Relaxed structures from a DFT study of interstitial H in amorphous In-La oxide (In:La = 5:1)

They can include metastable forms and reference structures, such as a clean host or a free molecule. Learned potentials proposed many of the starting structures, and made any amorphous part.

A periodic cell (HIn50La10O90, charge -1), relaxed in HSE06:
151
Lattice="12.7858 0 0 0 12.7858 0 0 0 12.7858" pbc="T T T"
La 8.476 7.421 0.017
O 2.007 11.084 0.194
La 3.863 12.543 0.161
In 0.405 5.724 0.259
O 9.348 11.918 0.299
In 3.839 3.766 0.368
O 12.143 3.987 0.454
O 1.828 1.138 0.691
O 12.126 7.591 0.859
In 7.042 11.114 0.934
In 0.432 12.268 0.859
O 6.615 0.295 1.049
In 1.159 8.741 1.067
O 8.223 9.528 1.399
O 5.09 10.414 1.359
O 11.375 1.127 1.496
O 6.38 2.976 1.499
O 4.431 5.393 1.491
In 10.264 10.426 1.531
O 1.701 6.582 1.634
La 4.276 7.772 1.584
O 12.45 10.35 1.613
O 9.685 3.636 1.743
In 6.499 5.078 1.673
La 8.789 1.282 2.153
O 9.41 6.757 2.222
In 11.727 3.111 2.339
O 6.493 7.203 2.261
O 3.491 2.955 2.382
O 4.023 0.136 2.584
O 2.495 9.335 2.556
In 2.201 1.319 2.878
In 11.399 7.343 2.912
O 0.756 12.514 2.943
In 5.311 1.862 2.984
La 2.23 4.901 3.132
In 8.121 8.392 3.137
O 9.881 11.959 3.072
O 10.256 9.115 3.214
In 9.443 4.976 3.279
O 11.756 5.144 3.261
In 4.275 10.87 3.274
O 0.677 2.718 3.435
In 0.761 10.463 3.546
In 11.585 0.278 3.622
O 7.318 4.804 3.592
O 7.225 1.415 3.859
O 10.349 2.058 3.907
O 3.468 6.634 3.879
O 0.425 8.343 4.11
O 4.844 8.938 4.144
O 7.741 10.346 4.307
In 2.736 8.449 4.639
O 2.522 10.662 4.717
O 11.943 11.053 4.727
In 9.806 10.537 4.807
O 5.215 2.853 4.907
La 5.597 6.406 4.852
O 2.656 1.296 4.994
O 10.756 6.871 4.996
O 7.651 7.636 4.958
O 5.195 11.685 5.028
In 7.237 3.387 5.137
O 9.585 4.504 5.318
O 1.27 4.695 5.304
In 11.877 5.099 5.487
O 12.177 0.911 5.563
In 6.244 9.564 5.585
In 0.883 2.458 5.659
La 7.31 12.649 5.709
In 12.137 8.251 5.897
In 10.257 2.124 6.009
In 3.323 12.226 5.952
In 8.855 6.391 6.084
O 9.562 12.185 6.146
O 7.029 5.15 6.351
O 10.338 9.229 6.382
O 8.101 2.146 6.481
In 4.037 2.678 6.599
O 11.893 3.361 6.618
O 4.103 4.97 6.591
O 2.73 7.758 6.601
In 12.3 11.884 6.567
In 2.148 5.731 6.913
O 12.693 6.498 6.947
O 5.841 7.853 6.872
O 1.491 12.214 7.085
O 6.954 10.525 7.247
O 0.098 9.615 7.293
O 2.101 2.682 7.351
O 3.832 10.483 7.452
O 4.101 0.608 7.587
O 8.856 7.23 7.93
O 10.267 1.4 7.953
In 5.738 5.221 7.984
In 4.217 8.35 8.091
In 1.866 10.247 8.086
O 7.383 0.181 8.221
O 5.447 3.096 8.27
In 9.39 12.312 8.332
In 10.864 9.399 8.355
O 11.387 11.474 8.353
In 7.513 8.746 8.505
In 2.02 0.935 8.574
In 7.473 2.262 8.675
La 5.428 11.72 8.826
O 1.675 5.587 8.925
In 11.286 2.763 9.022
O 10.887 4.821 9.036
In 12.472 6.155 9.051
O 9.042 10.153 9.171
O 4.708 6.553 9.253
O 5.698 9.354 9.324
O 0.093 1.377 9.422
O 7.284 5.044 9.441
H 8.841 2.983 9.462
O 11.127 7.739 9.529
O 2.599 8.763 9.468
In 9.178 6.047 9.657
O 1.686 11.703 9.671
In 12.4 12.023 10.092
In 4.585 2.69 10.236
O 2.744 1.841 10.295
O 6.351 1.582 10.438
O 10.043 12.408 10.417
O 7.776 7.598 10.508
La 2.817 6.428 10.76
In 6.19 6.011 10.947
O 12.75 9.989 10.881
O 0.294 6.613 11.145
In 2.16 10.119 11.114
O 4.215 11.045 11.07
O 11.118 2.647 11.153
O 4.599 4.569 11.21
In 9.106 10.719 11.228
In 5.446 9.406 11.349
In 11.783 8.257 11.483
La 0.826 2.362 11.686
O 9.943 5.875 11.659
O 7.088 10.626 11.678
O 12.37 0.149 11.924
In 10.382 0.823 12.11
O 5.26 7.564 12.143
O 2.007 4.415 12.316
O 2.49 8.355 12.322
O 10.13 9.234 12.287
O 4.55 1.982 12.393
In 10.035 3.973 12.433
In 6.703 1.912 12.462
O 8.791 2.132 12.555
O 7.351 5.358 12.62

A periodic cell (HIn50La10O90, charge -1), relaxed in r2SCAN:
151
Lattice="12.7858 0 0 0 12.7858 0 0 0 12.7858" pbc="T T T"
La 8.174 7.627 0.137
O 1.874 10.896 0.052
In 0.43 5.759 0.258
In 3.758 3.796 0.417
O 12.011 4.102 0.38
O 9.357 11.963 0.379
O 1.765 1.122 0.664
O 12.291 7.646 0.82
In 0.447 12.2 0.819
In 1.304 8.828 0.905
In 7.082 11.334 1.081
O 5.143 10.305 1.205
O 11.328 1.358 1.431
O 1.955 6.605 1.421
O 4.592 5.309 1.49
La 4.354 7.682 1.561
O 12.454 10.348 1.63
O 6.605 2.704 1.687
O 8.185 9.71 1.692
In 10.253 10.477 1.655
In 6.604 4.844 1.753
O 9.585 3.977 1.979
O 9.489 6.845 2.209
O 6.635 7.04 2.291
O 3.947 0.031 2.438
La 8.856 1.564 2.435
In 11.709 3.419 2.352
O 3.576 2.918 2.453
O 2.585 9.384 2.467
In 2.234 1.308 2.827
In 11.502 7.349 2.81
O 6.996 0.099 2.907
O 0.811 12.455 2.934
In 5.357 1.589 2.999
La 2.137 4.936 3.139
O 12.345 5.32 3.122
In 4.243 10.787 3.086
In 8.191 8.442 3.265
O 10.349 9.138 3.322
O 10.133 12.023 3.256
In 11.763 0.554 3.44
O 0.67 2.607 3.416
In 0.767 10.398 3.521
In 9.057 5.301 3.567
O 10.711 2.348 3.887
O 7.075 4.531 3.86
O 3.499 6.575 3.851
O 0.668 8.278 4.089
O 4.906 8.884 4.051
In 2.794 8.403 4.606
O 7.836 10.124 4.628
O 8.032 7.056 4.742
O 2.512 10.589 4.726
La 5.663 6.43 4.823
O 8.45 1.786 4.912
O 11.14 6.965 4.872
In 9.938 10.526 4.925
O 5.129 11.597 4.931
O 2.707 1.263 4.987
O 12.109 10.552 5.031
O 5.582 2.073 5.087
O 1.268 4.578 5.345
La 7.315 12.577 5.395
O 12.194 0.812 5.525
O 9.743 4.81 5.486
In 11.929 5.049 5.491
In 0.887 2.399 5.668
In 7.294 3.35 5.7
In 5.989 9.728 5.681
In 10.309 1.958 5.947
In 12.373 8.371 5.899
In 3.302 12.149 5.915
In 9.501 7.023 6.161
O 9.64 12.22 6.189
O 4.104 4.795 6.403
In 4.011 2.467 6.509
O 6.894 5.359 6.621
O 2.781 7.684 6.598
O 10.308 8.989 6.563
In 12.31 11.852 6.588
O 11.889 3.234 6.687
O 5.866 7.935 6.767
In 2.173 5.654 6.907
O 12.742 6.476 6.953
H 7.545 5.926 7.137
O 1.499 12.149 7.123
O 6.915 10.57 7.328
O 2.083 2.579 7.379
O 3.879 10.396 7.387
O 4.023 0.472 7.611
O 0.058 9.514 7.556
O 8.475 6.985 7.895
O 7.29 0.344 7.97
O 9.71 1.749 8.012
In 1.898 10.192 8.043
In 5.47 5.035 8.09
In 4.266 8.312 8.098
O 5.057 3.022 8.336
O 11.258 11.628 8.293
In 9.226 12.363 8.34
In 7.368 2.466 8.507
In 2.005 0.867 8.631
In 7.485 8.741 8.58
In 10.925 9.462 8.597
La 5.499 11.755 8.783
O 1.7 5.481 8.928
In 11.257 2.757 8.965
O 10.865 4.801 9.026
In 12.484 6.131 9.04
O 4.708 6.537 9.245
O 8.966 10.168 9.202
O 0.015 1.325 9.391
O 2.576 8.684 9.415
O 5.67 9.312 9.424
O 7.318 4.718 9.456
O 10.92 7.532 9.451
In 9.205 6.018 9.672
O 1.493 11.491 9.733
In 12.222 12.019 10.096
In 4.505 2.646 10.318
O 6.505 1.865 10.354
O 9.881 12.537 10.426
O 2.755 1.527 10.468
O 7.752 7.409 10.472
O 11.617 9.996 10.6
La 2.818 6.391 10.758
In 6.29 5.843 10.991
In 2.427 10.076 11.009
O 4.302 11.065 10.977
O 10.974 2.718 11.121
O 0.296 6.684 11.11
O 4.544 4.611 11.202
In 9.324 10.669 11.3
In 11.396 7.963 11.543
In 5.537 9.44 11.514
La 0.639 2.359 11.73
O 9.993 6.128 11.749
O 12.281 0.115 11.947
O 7.394 10.139 11.954
In 10.302 0.911 12.181
O 5.557 7.496 12.246
O 2.774 8.37 12.228
O 1.934 4.332 12.318
In 6.784 1.948 12.421
O 4.622 2.13 12.419
In 9.825 4.194 12.581
O 10.028 9.121 12.611
O 7.521 5.105 12.663
La 3.865 12.644 12.738
O 6.201 0.013 12.781
O 8.809 2.257 12.767

A periodic cell (HIn50La10O90, charge -1), relaxed in HSE06:
151
Lattice="12.7858 0 0 0 12.7858 0 0 0 12.7858" pbc="T T T"
La 3.929 12.579 0.036
O 6.251 0.043 0.098
La 8.186 7.576 0.129
O 1.938 10.883 0.077
In 0.459 5.746 0.241
O 9.385 11.885 0.346
In 3.759 3.777 0.405
O 12.033 4.105 0.392
O 1.79 1.076 0.669
O 12.288 7.614 0.822
In 0.496 12.153 0.819
In 1.299 8.797 0.944
In 7.112 11.251 0.983
O 5.151 10.379 1.28
O 11.257 1.373 1.44
O 1.933 6.592 1.445
O 4.55 5.315 1.466
La 4.349 7.699 1.558
O 12.485 10.32 1.642
In 10.266 10.448 1.648
O 6.563 2.744 1.674
O 8.196 9.671 1.671
In 6.553 4.871 1.764
O 9.584 3.999 1.96
O 9.461 6.831 2.218
In 11.714 3.424 2.345
O 6.606 7.046 2.311
O 3.565 2.916 2.443
O 3.949 0.055 2.478
La 8.807 1.648 2.454
O 2.606 9.355 2.469
In 2.218 1.305 2.828
In 11.469 7.323 2.784
O 0.754 12.471 2.931
O 7.006 0.242 3.048
In 5.344 1.624 3.028
La 2.19 4.938 3.114
O 12.332 5.322 3.134
In 4.258 10.816 3.141
In 8.188 8.421 3.253
O 10.363 9.121 3.299
O 10.133 11.973 3.257
In 11.694 0.553 3.427
O 0.687 2.647 3.382
In 9.034 5.283 3.565
In 0.762 10.42 3.553
O 10.686 2.375 3.842
O 3.548 6.591 3.817
O 7.064 4.529 3.863
O 0.702 8.327 4.138
O 4.91 8.902 4.067
In 2.811 8.408 4.58
O 7.856 10.094 4.603
O 8.053 7.041 4.739
O 2.548 10.634 4.675
La 5.669 6.456 4.841
O 11.161 7.001 4.854
In 9.962 10.465 4.925
O 2.676 1.255 4.984
O 8.472 1.843 4.984
O 5.148 11.619 4.991
O 5.521 2.147 5.103
O 12.135 10.568 5.096
O 1.349 4.62 5.299
O 9.798 4.803 5.448
In 12.008 5.113 5.402
La 7.393 12.572 5.385
O 12.146 0.9 5.489
In 0.893 2.439 5.615
In 7.218 3.339 5.723
In 6.019 9.744 5.654
In 10.323 2.242 5.923
In 12.396 8.379 5.921
In 3.272 12.156 5.935
In 9.529 6.997 6.144
O 9.65 12.096 6.213
O 4.116 4.809 6.428
In 3.982 2.489 6.53
O 11.966 3.352 6.599
O 6.883 5.356 6.625
O 2.82 7.668 6.557
O 10.326 8.95 6.564
In 12.215 11.981 6.567
O 5.879 7.965 6.751
In 2.188 5.666 6.896
O 12.745 6.465 6.931
H 7.547 5.909 7.125
O 1.429 12.154 7.142
O 2.054 2.586 7.346
O 6.92 10.578 7.298
O 3.81 10.418 7.406
O 3.98 0.482 7.621
O 0.081 9.368 7.653
O 9.81 1.73 7.947
O 8.497 6.975 7.875
O 7.319 0.318 8.023
In 5.471 5.041 8.108
In 4.249 8.325 8.055
In 1.844 10.222 8.094
O 11.3 11.599 8.31
In 9.269 12.369 8.333
O 5.008 3.039 8.359
In 7.291 2.441 8.495
In 7.513 8.744 8.507
In 1.966 0.903 8.608
In 10.941 9.437 8.593
La 5.486 11.736 8.722
O 1.68 5.507 8.901
In 12.458 6.101 9.003
In 11.214 2.721 9.064
O 10.853 4.761 9.062
O 4.681 6.553 9.222
O 8.985 10.141 9.177
O 5.699 9.316 9.33
O 12.782 1.325 9.424
O 2.62 8.704 9.427
O 7.287 4.753 9.469
O 10.912 7.5 9.457
In 9.177 6.014 9.671
O 1.485 11.465 9.796
In 12.222 12.001 10.125
In 4.471 2.65 10.33
O 2.694 1.6 10.425
O 6.475 1.9 10.37
O 9.906 12.525 10.429
O 7.731 7.414 10.472
O 11.57 9.983 10.612
La 2.798 6.397 10.714
In 6.27 5.84 11.006
In 2.482 10.063 11.04
O 4.367 11.027 11.006
O 0.272 6.642 11.098
O 10.97 2.68 11.182
O 4.522 4.616 11.194
In 9.379 10.62 11.267
In 5.62 9.377 11.378
In 11.393 7.918 11.534
O 9.955 6.069 11.742
La 0.667 2.315 11.753
O 7.416 10.141 11.902
O 12.282 0.083 11.985
In 10.295 0.868 12.226
O 5.543 7.52 12.238
O 2.696 8.324 12.227
O 1.934 4.302 12.325
In 6.767 1.967 12.427
O 4.597 2.096 12.411
In 9.87 4.147 12.579
O 10.027 9.058 12.6
O 7.456 5.142 12.685
O 8.794 2.24 12.768

A periodic cell (HIn50La10O90, charge -1), relaxed in r2SCAN:
151
Lattice="12.7858 0 0 0 12.7858 0 0 0 12.7858" pbc="T T T"
O 8.795 2.126 0.024
O 1.906 11.044 0.023
In 0.74 5.793 0.156
La 8.362 7.5 0.208
O 5.022 5.206 0.292
O 9.332 11.905 0.393
O 6.216 0.093 0.542
In 3.522 3.834 0.481
O 12.307 4.156 0.568
O 1.796 1.205 0.684
In 1.106 9.124 0.815
In 6.92 10.973 0.855
In 0.414 12.355 0.898
O 12.497 7.508 0.983
La 4.329 7.586 1.239
O 5.008 10.153 1.257
O 2.421 5.816 1.412
O 11.48 1.296 1.502
O 12.383 10.459 1.578
In 6.544 4.886 1.703
O 8.176 9.588 1.712
In 10.192 10.442 1.698
O 6.538 2.75 1.758
O 6.629 7.04 1.838
O 9.754 3.805 1.874
La 8.854 1.312 2.321
O 9.563 6.675 2.254
O 3.834 0.041 2.356
O 3.481 2.974 2.443
In 11.705 3.361 2.44
O 2.346 9.265 2.481
In 2.175 1.31 2.898
In 5.335 1.444 2.929
In 11.506 7.259 2.971
In 3.949 10.706 2.967
O 0.755 12.454 3.003
H 4.553 4.121 3.112
O 4.994 4.995 3.223
O 10.11 12.033 3.228
In 8.375 8.277 3.325
O 10.405 9.1 3.326
La 1.934 4.754 3.449
In 9.012 5.015 3.444
O 7.132 0.551 3.529
O 0.536 2.542 3.537
O 12.213 5.253 3.45
In 11.733 0.58 3.63
In 0.503 10.39 3.557
O 10.355 2.157 4.021
O 4.62 8.749 4.009
O 0.339 8.313 4.189
O 7.736 6.708 4.467
O 7.883 9.917 4.521
O 2.851 6.436 4.632
In 2.518 8.474 4.642
O 4.976 11.619 4.602
O 2.299 10.636 4.704
O 5.42 2.377 4.874
O 2.625 1.326 5.02
In 7.147 3.597 4.981
O 11.86 10.689 5.037
In 9.69 10.842 4.998
La 5.301 6.479 5.062
O 10.621 6.935 5.09
In 5.959 9.907 5.281
O 9.752 4.51 5.461
O 12.194 0.817 5.677
O 1.118 4.424 5.661
In 11.813 5.093 5.684
In 3.296 12.154 5.849
La 6.877 0.277 5.865
In 11.814 8.442 5.906
In 0.866 2.336 5.98
In 10.103 2.05 6.144
In 8.776 6.263 6.223
O 9.415 12.611 6.213
O 7.994 2.365 6.416
O 6.847 5.15 6.41
In 4.073 2.53 6.538
O 6.104 8.216 6.514
O 4.044 4.782 6.571
In 12.435 11.794 6.64
O 2.679 8.098 6.746
O 9.955 9.428 6.686
In 2.185 5.916 6.784
O 11.808 3.172 6.905
O 12.673 6.649 6.886
O 6.881 10.939 6.902
O 4.636 0.463 7.041
O 1.611 12.104 7.187
O 3.883 10.559 7.414
O 12.739 9.595 7.463
O 2.245 2.317 7.599
In 7.82 9.192 7.722
In 4.501 8.541 7.912
O 8.572 7.234 7.969
In 1.916 9.968 7.975
O 5.496 2.881 8.152
In 5.637 5.002 8.167
O 11.317 11.781 8.322
O 7.328 0.371 8.402
O 9.713 1.848 8.378
In 9.28 12.452 8.432
In 10.903 9.558 8.642
In 7.634 2.504 8.678
In 1.988 0.648 8.817
O 1.655 5.62 8.771
O 4.714 6.724 8.808
La 5.428 11.875 8.873
O 10.858 4.892 9.036
In 12.467 6.224 8.982
O 6.088 9.499 8.982
In 11.363 2.866 9.062
O 8.961 10.321 9.182
O 7.562 4.628 9.384
O 10.927 7.624 9.492
O 2.807 8.737 9.454
O 0.155 1.424 9.612
In 9.163 6.137 9.687
O 1.509 11.372 9.759
O 3.638 0.726 10.075
In 4.688 2.526 10.144
In 12.272 11.995 10.169
O 4.687 4.59 10.262
O 6.675 1.984 10.535
La 2.986 6.43 10.47
O 9.972 12.506 10.493
O 11.581 10.026 10.649
O 7.548 7.189 10.766
In 6.004 8.969 10.906
O 0.33 6.69 11.063
In 2.66 10.028 11.073
O 4.599 10.814 11.072
O 10.961 2.803 11.245
In 6.278 5.536 11.249
In 9.431 10.62 11.318
In 11.47 7.888 11.582
O 10.079 6.12 11.746
O 5.036 7.437 11.8
La 0.493 2.478 11.931
O 2.031 4.298 11.869
O 7.487 9.983 11.879
O 12.276 0.149 11.977
In 10.287 0.866 12.19
O 4.508 2.227 12.318
O 2.465 8.266 12.318
In 6.718 2.024 12.562
In 9.824 4.149 12.552
La 3.911 12.646 12.636
O 7.74 4.863 12.683
O 10.147 9.066 12.675

A periodic cell (HIn50La10O90, charge -1), relaxed in HSE06:
151
Lattice="12.7858 0 0 0 12.7858 0 0 0 12.7858" pbc="T T T"
O 8.771 2.065 0.03
O 1.933 11.027 0.013
In 0.844 5.853 0.136
La 8.352 7.482 0.244
O 4.982 5.179 0.274
O 9.378 11.882 0.399
In 3.504 3.804 0.452
O 6.218 0.036 0.558
O 1.831 1.167 0.679
In 1.112 9.114 0.821
O 0.083 4.087 0.91
In 6.901 10.913 0.871
In 0.469 12.325 0.892
O 12.504 7.496 0.99
La 4.317 7.579 1.17
O 4.979 10.17 1.266
O 2.482 5.992 1.411
O 11.449 1.321 1.51
O 12.407 10.459 1.578
In 6.485 4.832 1.682
O 6.572 6.971 1.725
O 8.18 9.571 1.748
In 10.21 10.449 1.698
O 6.503 2.679 1.767
O 9.809 3.86 1.797
La 8.9 1.307 2.342
O 9.548 6.7 2.274
O 3.855 0.074 2.361
O 3.295 3.123 2.419
In 11.695 3.355 2.461
O 2.328 9.286 2.484
In 2.192 1.355 2.895
In 5.441 1.293 2.968
In 11.501 7.273 2.975
In 3.934 10.695 2.981
O 0.772 12.464 2.988
H 4.539 4.1 3.179
O 10.158 12.05 3.245
La 1.773 4.823 3.331
O 5.121 4.875 3.321
O 10.46 9.127 3.296
In 9.009 5.012 3.413
In 8.474 8.31 3.393
O 12.103 5.265 3.5
O 7.234 0.474 3.57
In 11.775 0.609 3.641
O 0.49 2.494 3.6
In 0.501 10.402 3.569
O 10.353 2.169 4.028
O 4.618 8.769 4.017
O 0.332 8.326 4.202
O 7.683 6.748 4.429
O 2.851 6.415 4.562
In 2.513 8.455 4.62
O 7.938 9.938 4.563
O 4.984 11.624 4.586
O 2.308 10.632 4.697
O 5.465 2.304 4.864
O 2.642 1.317 5.006
In 7.137 3.603 4.963
La 5.27 6.494 5.043
In 9.714 10.909 5.031
O 10.553 7.023 5.077
O 11.874 10.704 5.064
In 5.987 9.92 5.256
O 9.725 4.575 5.444
O 1.08 4.453 5.617
O 12.194 0.816 5.696
In 11.767 5.115 5.695
In 3.294 12.153 5.84
La 6.897 0.295 5.914
In 0.853 2.364 5.938
In 11.794 8.462 5.915
In 10.107 2.046 6.16
In 8.722 6.301 6.182
O 9.421 12.641 6.261
O 8.012 2.388 6.414
O 6.82 5.159 6.366
In 4.072 2.506 6.508
O 4.037 4.744 6.548
O 6.103 8.24 6.491
In 2.197 5.883 6.731
O 2.692 8.057 6.706
O 9.964 9.483 6.715
In 12.438 11.807 6.67
O 11.78 3.181 6.901
O 12.582 6.66 6.886
O 6.861 10.947 6.904
O 4.642 0.447 7.024
O 1.615 12.106 7.197
O 3.865 10.548 7.408
O 2.229 2.304 7.548
O 12.737 9.597 7.481
In 7.824 9.219 7.719
O 8.566 7.253 7.945
In 4.499 8.536 7.877
In 1.91 9.976 7.976
O 5.497 2.868 8.134
In 5.632 4.982 8.131
O 7.33 0.369 8.429
O 9.712 1.868 8.427
O 11.329 11.804 8.353
In 9.292 12.477 8.488
In 7.632 2.51 8.68
O 1.626 5.658 8.712
O 4.692 6.702 8.734
In 10.902 9.571 8.663
In 1.966 0.678 8.811
La 5.403 11.853 8.849
In 12.441 6.229 8.967
O 6.083 9.485 8.972
In 11.377 2.872 9.084
O 10.865 4.88 9.088
O 8.96 10.34 9.201
O 7.564 4.633 9.34
O 2.808 8.744 9.424
O 10.902 7.625 9.506
O 0.162 1.471 9.639
In 9.137 6.143 9.666
O 1.499 11.376 9.766
O 3.64 0.739 10.03
In 4.704 2.521 10.135
O 4.691 4.585 10.223
In 12.277 11.986 10.204
La 2.985 6.422 10.389
O 9.993 12.512 10.537
O 6.685 2.034 10.553
O 11.563 10.029 10.658
O 7.53 7.164 10.79
In 6.028 8.947 10.886
O 0.281 6.656 11.063
In 2.666 10.02 11.053
O 4.597 10.812 11.056
In 6.235 5.54 11.243
In 9.438 10.614 11.336
O 11.007 2.851 11.363
In 11.429 7.838 11.592
O 4.984 7.433 11.718
O 2.08 4.34 11.813
O 10.019 6.08 11.753
O 7.49 9.947 11.899
O 12.317 0.164 11.998
La 0.528 2.505 12.006
In 10.331 0.86 12.239
O 4.499 2.193 12.306
O 2.409 8.267 12.268
In 9.651 4.096 12.486
In 6.698 1.957 12.574
La 3.914 12.622 12.641
O 7.653 4.789 12.656
O 10.139 9.041 12.673

A periodic cell (In50La10O90), relaxed in r2SCAN:
150
Lattice="12.7858 0 0 0 12.7858 0 0 0 12.7858" pbc="T T T"
In 0.657 5.666 0.163
La 8.41 7.532 0.161
O 6.225 0.034 0.273
O 9.321 11.874 0.308
In 3.474 3.786 0.488
O 12.103 4.097 0.519
O 1.809 1.229 0.635
O 4.988 5.216 0.568
In 1.152 9.192 0.792
In 7.055 11.024 0.754
O 12.605 7.51 0.948
In 0.39 12.392 0.892
O 5.152 10.103 1.126
La 4.39 7.639 1.365
O 2.193 5.286 1.452
O 11.546 1.216 1.558
O 12.405 10.456 1.611
O 6.685 2.666 1.7
O 8.239 9.608 1.665
In 10.228 10.431 1.679
In 6.684 4.816 1.761
O 6.67 7.076 1.851
O 9.664 3.812 1.998
O 9.668 6.835 2.123
O 3.918 0.02 2.271
La 8.881 1.297 2.291
O 3.672 2.838 2.433
In 11.742 3.252 2.479
O 2.401 9.465 2.469
In 2.224 1.287 2.837
In 11.611 7.374 2.836
In 4.194 10.766 2.848
In 5.378 1.541 2.934
O 0.824 12.47 2.987
O 9.98 11.986 3.145
In 8.304 8.313 3.277
O 7.124 0.454 3.412
O 10.408 9.088 3.414
O 0.703 2.669 3.524
O 11.8 5.22 3.486
In 9.534 5.279 3.506
O 3.454 6.665 3.469
In 0.637 10.405 3.579
In 11.691 0.349 3.692
La 2.506 4.574 3.654
O 6.218 4.616 3.712
O 4.772 8.908 3.896
O 10.428 2.053 4.002
O 0.348 8.26 4.144
O 7.914 6.675 4.418
In 2.659 8.39 4.437
O 7.842 9.93 4.526
O 4.974 11.628 4.624
O 11.882 11.053 4.801
La 5.421 6.484 4.913
In 9.725 10.738 4.938
O 2.664 1.286 4.967
O 5.567 2.138 4.974
O 2.192 10.443 4.983
In 7.093 3.609 5.277
O 9.2 4.315 5.317
O 10.577 6.693 5.288
In 5.936 9.889 5.356
O 1.17 4.532 5.611
O 12.209 0.877 5.713
In 11.935 5.115 5.736
La 6.928 0.161 5.769
In 0.883 2.382 5.833
O 3.898 4.569 5.818
In 3.275 12.112 5.794
In 11.873 8.297 5.896
In 10.118 1.989 6.099
O 9.427 12.522 6.15
In 8.709 6.217 6.29
O 3.056 7.547 6.285
O 7.988 2.207 6.467
In 4.103 2.453 6.463
O 6.772 5.247 6.542
O 6.14 8.144 6.516
O 10.147 9.358 6.576
In 12.472 11.8 6.594
O 11.756 3.271 6.772
In 2.449 5.627 6.992
O 12.76 6.682 6.951
O 6.851 10.86 6.993
O 4.561 0.387 7.102
O 1.637 12.187 7.187
O 0.032 9.637 7.307
O 3.886 10.387 7.316
O 2.235 2.44 7.49
In 4.41 8.347 7.822
In 7.705 9.089 7.842
O 8.58 7.211 8.033
In 1.918 10.104 7.962
O 5.428 2.982 8.123
O 9.796 1.754 8.3
O 11.349 11.723 8.274
O 7.338 0.285 8.402
In 5.891 5.037 8.406
O 4.29 6.345 8.394
In 9.298 12.37 8.35
In 10.96 9.515 8.561
In 2.028 0.781 8.732
In 7.689 2.39 8.658
O 1.6 5.384 8.839
La 5.409 11.798 8.816
In 11.368 2.86 9.009
O 10.872 4.873 8.988
In 12.48 6.186 8.984
O 5.933 9.273 9.011
O 8.993 10.242 9.107
O 7.769 4.485 9.26
O 2.707 8.639 9.317
O 0.171 1.424 9.547
O 10.964 7.606 9.476
In 9.194 6.071 9.726
O 1.536 11.356 9.724
O 3.608 0.786 10.061
In 4.713 2.557 10.129
In 12.304 11.989 10.117
O 4.821 4.646 10.364
O 9.981 12.452 10.409
O 6.692 1.987 10.485
La 2.911 6.351 10.496
O 11.63 10.001 10.577
O 7.506 7.067 10.756
In 5.884 9.02 11.005
In 2.601 9.963 11.002
O 4.531 10.769 10.999
O 0.354 6.632 11.071
O 10.966 2.772 11.165
In 9.482 10.573 11.245
In 6.201 5.605 11.546
In 11.526 7.889 11.54
O 10.124 6.11 11.744
O 2.032 4.247 11.75
O 4.95 7.382 11.762
O 7.536 9.902 11.806
O 12.258 0.138 11.937
La 0.484 2.46 11.858
In 10.263 0.847 12.073
O 4.548 2.27 12.285
O 2.466 8.256 12.304
In 6.766 1.996 12.509
In 9.899 4.14 12.623
O 10.225 9.073 12.647
La 3.901 12.668 12.558
O 1.868 11.066 12.724
O 8.863 2.148 12.778
O 7.79 4.895 12.753
